| Formula | Case | Method | Remark | Minimum Cu–Cu bond length [Å] | Longest Cu–Cu bond [Å] | Cu(surface)-Ge(adsorbate) bond distance [Å] |
|---|---|---|---|---|---|---|
| bare Cu(111) | surface Cu atom (bonded to 9 Cu, and to Ge of the adsorbate; level with the adsorbate-free surface's top heavy atom; one of 2 alike) beside reacted GeI4 (split into GeI (on Cu) and 3 × I (on Cu)), coverage 1.14 per nm² | r²SCAN+rVV10 | other products may be lower | 2.46 | 2.59 | 2.39 |